DFT results

[PBEsol on r2SCAN+rVV10 geometries] unsupported (001) nanosheet comprising 6 cationic layers of antipolar Pbca-ZrO2, bare surfaces, (hkl) referred to 10.1 × 5.3 × 5.1 Å, 1 La-for-Zr substitution and 1 H interstitial per 53 Å² cell, dopants in the second cation layer (remark: the same calculation in r2SCAN+rVV10 missed its lab check; includes a rearrangement of a face with the dopants in the middle): ΔE_seg referenced to the film's central layers (negative if exothermic) = -0.892 eV per La